Simulation summary

Q: What does LAK on r2SCAN geometries give for Ge (Fd-3m) with Tl on 3.12% of the Ge sites (1.4×10²¹ cm⁻³) (periodic array of neutral dopants, at the undoped r2SCAN lattice, no spin-orbit coupling, conduction band edge taken at L) (remark: the same calculation in HSE06 missed its lab check)?
A: The computed energy gap change of the dopant-free host with an equal number of holes in a homogeneous neutralizing background is 0.007 eV, the blue shift of the absorption edge of the undoped host at the same hole concentration in jellium is 0.881 eV, the optical effective mass of the undoped host with the same number of holes in a jellium background is 0.329 m0 and the unscreened Drude plasma frequency of the pure host with equivalent jellium-compensated hole doping is 2.39 eV.

Q: What does r2SCAN meta-GGA give for 4H-SiC:P (P63mc, [P] = 3.0×10²¹ cm⁻³, 6.25% of Si sites) (periodically repeated neutral dopants, k site coordinated by 4 C, r2SCAN lattice constants of the pristine host, site symmetry 3m, no SOC) (remark: the same calculation in HSE06 missed its lab check; another form is close in energy, and other methods may prefer it)?
A: The electron effective mass from the plasma frequency is 0.520 m0 and the unscreened plasma frequency is 2.83 eV.